bare Al(111), surface Al atom (bonded to 5 Al, and to C and Zn of the adsorbate; 0.6 Å above the adsorbate-free surface's top heavy atom) beside the adsorbed product of the step ZnEt* → Zn* + Et* (earlier: ZnEt2 dissociates at its bond to Et), coverage 0.91 per nm² by RPBE ΔSCF on r2SCAN+rVV10 geometries (remark: its lab check passed, but had no case like this; the product may have lower forms) -> Al 2p3/2 binding energy (referenced to the Fermi level, calibrated to one measured line) 72.54 eV, E<sub>B</sub>(Al 2p3/2) − E<sub>B</sub>(substrate Al 2p3/2) -0.10 eV